Within r²SCAN, the (201) surface of Ca2Al3Si5 (space group Pm) is found to have a surface energy of 0.70 J/m².
Within r²SCAN, the (212) facet of ErGa₆ (space group P4/nbm, No. 125) is found to have a surface energy of 0.92 J/m².
Within r²SCAN, the (41-1) surface of ZnHf2Zr3Ta2O16 (space group P-1) is found to have a surface energy of 1.09 J/m².
The (110) facet of GeHfNbO₁₆SmZr₄ (space group P222₁, No. 17) was studied in r²SCAN, where its surface energy equals 1.50 J/m².
The (111) facet of NiO₂ (space group Fd3̄m, No. 227) (spin-restricted) was studied in r2SCAN+U (remark: may be polar), where its surface energy equals 2.19 J/m².
The (101) facet of AlAuTe₄Zn₂ (space group I4̄2m, No. 121) was studied in r²SCAN, where its surface energy equals 0.30 J/m².
Within r2SCAN+rVV10, the (21-30) surface of SrIn2P2 (space group P63/mmc) is found to have a surface energy of 0.94 J/m².
Within r²SCAN, the (101̄) facet of Hf₂Os₂PdPtSb₄Zr₂ (space group C2, No. 5) is found to have a surface energy of 1.91 J/m².
Within r²SCAN, the (101) facet of BaCSi (space group P2, No. 3) (remark: may be polar) is found to have a surface energy of 0.50 J/m².
Within r²SCAN, the (0001) facet of Ge₂N₁₀Ti₇ (space group P3̄m1, No. 164) is found to have a surface energy of 0.06 J/m².
The (001) facet of AcGaO₆SrTi (space group P2₁/m, No. 11) was studied in r²SCAN, where its surface energy equals 1.26 J/m².
The (103) facet of InSb₂Se₄Te₂Tl₃ (space group P2/m, No. 10) was studied in r²SCAN, where its surface energy equals 0.22 J/m².
Within r²SCAN, the (11-20) surface of MgPtO3 (space group R3c) is found to have a surface energy of 2.09 J/m².
The (011) facet of Ca₂LaO₆Ta (space group P2₁, No. 4) was studied in r²SCAN, where its surface energy equals 1.26 J/m².
Within r²SCAN, the (100) surface of MgSb2O6 (space group P42/mnm) is found to have a surface energy of 1.47 J/m².
Within r²SCAN, the (110) facet of Ga₂MnN₄Sn (space group I4̄2m, No. 121) is found to have a surface energy of 1.56 J/m².
The (110) surface of HgGa2SiAs4 (space group I-42m) was studied in r²SCAN, where its surface energy equals 0.62 J/m².
Within r²SCAN, the (0001) facet of Ag₂Li₃Zn₄ (space group P3̄m1, No. 164) is found to have a surface energy of 0.76 J/m².
Within r²SCAN, the (011̄8) facet of AuB₃BiC₃CaSc (space group R3, No. 146) is found to have a surface energy of 1.12 J/m².
Within r²SCAN, the (303̄1) facet of hexagonal MoP is found to have a surface energy of 2.29 J/m².
Within r2SCAN+rVV10, the (10-12) surface of Ta4GeC3 (space group P63/mmc) is found to have a surface energy of 2.50 J/m².
Within r2SCAN+rVV10, the (001) facet of ordered Mg₀.₇₅Hg₀.₂₅Te (space group I4̄2m, No. 121) is found to have a surface energy of 0.56 J/m².
The (116) surface of LiBaGaP2 (space group I-4m2) was studied in r²SCAN, where its surface energy equals 0.62 J/m².
The (131) facet of NO₅Sc₆ (space group C2/m, No. 12) was studied in r²SCAN, where its surface energy equals 1.25 J/m².